DFT results

[SevenNet-0 (machine-learned potential)] Ba4SrPbN2Bi2 (space group Cmmm): isotropic shear modulus μ (Hill approximation) = 16.14 GPa, Hill-averaged Young's modulus = 42.34 GPa, ν (Hill average) = 0.312, v_L (polycrystal) = 3.035 km/s, transverse sound velocity v_t of the polycrystalline aggregate = 1.587 km/s, θ_D^el = 164.1 K
[DFT (r2SCAN)] AsNiO3 (space group Pnma) (remark: not the ground state; doubtful: the cells may be in different spin or electronic states, so their differences needn't come from the stated change): density = 5.750 g/cm^3, ⟨d_NN⟩ = 1.812 Å, unit-cell parameter a = 5.566 Å, cell length b = 7.620 Å, length of lattice vector c = 4.947 Å, mean As-site bond distance (CN = 8) = 2.396 Å
[DFT (PBEsol)] BaCdAsF (space group P4/nmm), +0.75% [001] uniaxial strain: atomic volume = 22.8 Å³/atom
[DFT (PBEsol)] Zr2FeN (space group P63/mmc): E_f = -0.86 eV/atom
[DFT (r2SCAN)] Rh2Ni7 (space group Fmmm): E_f = 0.01 eV/atom
[AM05] RbLiPtF6 (space group P312): stiffness matrix element C33 = 35.56 GPa, stiffness matrix element C44 = 11.24 GPa, ν (Hill average) = 0.304, v_L (polycrystal) = 2.851 km/s, transverse sound velocity v_t of the polycrystalline aggregate = 1.514 km/s, θ_D^el = 194.9 K
[hybrid DFT (HSE06)] Li5NBr2 (space group Immm), -1.5% biaxial strain parallel to (001): largest Li–ligand distance in the first coordination shell = 1.912 Å, lattice strain Δd/d_0 of the (001) planes = 0.854 %
[hybrid DFT (HSE06)] HfRuGa2 (space group Cmcm), keeping the HfCoGa2 lattice: density of states N(E) averaged over approximately E_F ± 0.2 eV = 0.554 states/eV per atom
[DFT (LDA)] Ti4AuAsO2 (space group P-6m2): density of states N(E) averaged over approximately E_F ± 0.2 eV = 0.474 states/eV per atom
[DFT (PBEsol)] Mn5Si3 (space group P63/mcm) (remark: doubtful: the average over energy may be far from the value at the Fermi level itself, and can even change the other way): density of states N(E) averaged over approximately E_F ± 0.4 eV = 1.181 states/eV per atom
[MS2] VW3 (space group Immm): density of states N(E) averaged over approximately E_F ± 0.2 eV = 0.397 states/eV per atom, average Fermi velocity = 7.090 10⁵ m/s
[r²SCAN+D3(BJ)] Sc6S2Se2Te5 (space group C2/m): E_f = -1.67 eV/atom
[revTPSS] Ti3CoPt2Si3 (space group P3m1), -1% biaxial strain parallel to (0001): theoretical band gap = 0.00 eV
[DFT (PBEsol)] HfNiSi3 (space group P2/m), +0.8% biaxial strain parallel to (100): density of states N(E) averaged over approximately E_F ± 0.2 eV = 0.193 states/eV per atom, ΔE vs. the undeformed cell = 1.900 meV atom⁻¹, mean biaxial stress (tension positive) = 2.643 GPa
[DFT (r2SCAN)] VPd5Si (space group P4/mmm): stiffness matrix element C13 = 131.4 GPa, stiffness matrix element C33 = 278.2 GPa, stiffness matrix element C44 = 78.09 GPa, largest single-site spin moment (m_max) = 1.759 μ_B, ν (Hill average) = 0.316, v_L (polycrystal) = 5.399 km/s
[DFT (PBEsol)] MgLa2SiO6 (space group R-3), -1.2% biaxial strain parallel to (0001): atomic volume = 10.8 Å³/atom